Calculated properties

* Si(100)-(2×1), with one H on each dimer atom, etch step (*Ge)(*Si)(*SiH)SiF + HF(g) → (*Si)(*SiH)SiF2 + *GeH (HF breaking the Si-Ge back bond; Ge in place of one of the site's Si neighbours), 1.18 nm² cell: transition-state theory on HSE06-D3(BJ)//r²SCAN+rVV10 (remark: r2SCAN+rVV10 missed its lab check on barriers) log10 of the rate per empty site in s⁻¹ for gas-phase reactant at 1 Torr crossing the barrier at 25 °C -18.2, log10 of the rate per empty site in s⁻¹ for gas-phase reactant at 1 Torr crossing the barrier at 250 °C -9.1, log10 of the rate per empty site in s⁻¹ for gas-phase reactant at 1 Torr crossing the barrier at 600 °C -4.2, base-10 logarithm of the forward rate constant in s⁻¹ at 25 °C, with the adsorbed state as the initial state -13.4, base-10 logarithm of the forward rate constant in s⁻¹ at 250 °C, with the adsorbed state as the initial state -2.4, base-10 logarithm of the forward rate constant in s⁻¹ at 600 °C, with the adsorbed state as the initial state 3.4
* α-cristobalite SiO2(101) surface with 4.9 single silanols/nm², etch step (*O)2TiF2 + HF(g) → (*O)TiF3 + *OH (HF breaking the Ti-O back bond; once the site has reacted with 1 HF; Ti in place of the reacting Si atom; the site also has a dative bond to *OH), periodic slab with a lateral area of 1.63 nm²: transition-state theory on HSE06-D3(BJ)//r²SCAN+rVV10 with a ωB97M-V cluster correction (remark: r2SCAN+rVV10 missed its lab check on barriers) log10 reaction rate (s⁻¹ per free site, from gas, 1 Torr, 250 °C) 2.8, log10 reaction rate (s⁻¹ per free site, from gas, 1 Torr, 600 °C) 2.7, log10 of the forward rate constant (s⁻¹) at 25 °C, starting from the adsorbed reactant 3.0, log10 of the forward rate constant (s⁻¹) at 250 °C, starting from the adsorbed reactant 7.1, log10 of the forward rate constant (s⁻¹) at 600 °C, starting from the adsorbed reactant 9.3